Computed values

HSE06 on r2SCAN geometries predicts that an O atom (bonded to 3 Ga; 3.60 Å from the defect) at interstitial H (charge +1; as a hydroxyl; nearest metals Zn at 2.3 Å, Ga at 2.6 Å, Ga at 2.6 Å, Zn at 2.6 Å and Zn at 2.7 Å) in non-crystalline Ga-Zn oxide of metal composition Ga:Zn = 1:1 (remark: such values missed their lab check; a learned potential made the glass) has a quadrupole coupling C_Q of ¹⁷O of 6.52 MHz. LAK on r2SCAN geometries gives an O atom (bonded to 2 In, 1 Ga and 1 Zn; to 2 In and 1 Ga without the defect; 3.45 Å from the defect) at an O vacancy holding two H (charge 0; as two H on metals; the missing O was bonded to 2 In, 1 Ga and 1 Zn; nearest metals Zn at 1.7 Å, Ga at 2.0 Å, In at 2.8 Å, In at 2.8 Å and In at 3.2 Å) in amorphous In-Ga-Zn oxide (In:Ga:Zn = 3:2:1) (remark: such values missed their lab check; a learned potential made the glass; includes a lasting rearrangement of the glass) a quadrupole coupling C_Q of ¹⁷O of 2.82 MHz. r²SCAN gives an O atom (bonded to 2 In and 1 Ga; 3.55 Å from the defect) at an O vacancy holding one H (charge +1; as H on metal; the missing O was bonded to 2 In and 1 Ga; nearest metals Ga at 2.0 Å, In at 2.1 Å, In at 2.2 Å, In at 3.4 Å and In at 3.6 Å) in amorphous In-Ga oxide (In:Ga = 2:1) (remark: such values missed their lab check; a learned potential made the glass; includes a lasting rearrangement of the glass) a quadrupole coupling C_Q of ¹⁷O of 4.70 MHz and a field-gradient asymmetry η of 0.60. r2SCAN with semicore states gives an O atom (bonded to 4 Zn at 1.93 to 2.00 Å) in non-crystalline In-Zn oxide of metal composition In:Zn = 1:3 (quenched sample no. 7, free of defects) (remark: such values missed their lab check; a learned potential made the glass) a quadrupole coupling C_Q of ¹⁷O of -1.57 MHz.